formula & symmetry & system & method & remark & solute-vacancy binding energy (positive if they attract) [eV] \\
\hline
HfC & Fm$\bar{3}$m, cubic & vacancy-mediated Sb diffusion, on C's site, paired with a vacancy of C & PBEsol on r2SCAN geometries & not checked against measurements & 0.19 \\
NbN & P$\bar{6}$m2, hexagonal & vacancy-mediated Ni diffusion, on Nb's site, paired with a vacancy of Nb & optB86b-vdW on r2SCAN geometries & not checked against measurements & 0.42 \\
Mo$_2$C & Pbcn, orthorhombic & vacancy-mediated Ge diffusion, on Mo's site, paired with a vacancy of Mo, axes a < c < b & optB86b-vdW on r2SCAN geometries & not checked against measurements & 1.10 \\
NbB$_2$ & P6/mmm, hexagonal & vacancy-mediated Zr diffusion, on Nb's site, paired with a vacancy of Nb & RPBE on r2SCAN geometries & not checked against measurements & 0.02 \\